DFT results

| Crystal | Case | Theory | Remark | Result |
|---|---|---|---|---|
| SbCl₃ adsorbed on silanol-terminated α-cristobalite SiO₂(101), 4.9 single (non-geminal) silanols per nm² | molecular adsorption, coverage 0.61 nm⁻² | ωB97M-V//r²SCAN+rVV10 | the same calculation in r2SCAN+rVV10 missed its lab check | adsorption energy (negative if bound) -0.69 eV |
| CH₂(ads) on surface-fluorinated monoclinic-phase HfO₂(1̄11) with 18.3 F per 100 Å² | molecular adsorption, coverage 0.76 nm⁻² | r²SCAN+rVV10 | not checked against measurements; the surface is metastable, as it has a lower form; a bond of the surface opens | adsorption energy (negative if bound) -1.98 eV |
| Ti(OMe)4 adsorbed on hydroxylated α-Al2O3(0001), with 15.3 bridging OH per nm² | molecular adsorption, coverage 0.73 nm⁻² | RPBE-D3//r²SCAN+rVV10 | not checked against measurements; counts from the monomer, though the vapour can be largely dimers | adsorption energy (negative if bound) -1.31 eV |
| CH₃ on mono-Cl-terminated Si(100)-(2×1), both dimer atoms carrying one Cl each | molecular adsorption, coverage 0.85 nm⁻² | r²SCAN+rVV10 | not checked against measurements; a bond of the surface opens | adsorption energy (negative if bound) -0.77 eV |
| SiF₂/Ir(111) | - | r²SCAN+rVV10//rev-vdW-DF2 | the same calculation in rev-vdW-DF2 missed its lab check | adsorption energy (negative if bound) -3.80 eV; formation energy (against HF(g), SiH4(g) and H2(g)) -4.66 eV |
| MoOCl₄ on NH/Mo(110) at a precoverage of 5.3 NH/nm² | periodic surface cell of 1.12 square nanometres | RPBE//rev-vdW-DF2 | the same calculation in rev-vdW-DF2 missed its lab check on clean surfaces; the layer rearranges into a higher form than its reference, and a lower one may exist; a pose with a barely broken bond is lower; an adsorbed state may be short-lived; it may split as it lands | adsorption energy (negative if bound) -3.25 eV; change in adsorption energy from the clean surface (positive if weaker) 0.63 eV |
| SiMe2(NMe2)2 adsorbed on β-Si3N4(0001) with 6.0 OH and 6.0 NH per nm² | molecular adsorption, coverage 0.67 nm⁻² | RPBE-D3//r²SCAN+rVV10 | not checked against measurements; the surface is metastable, as it has a lower form | adsorption energy (negative if bound) -0.93 eV |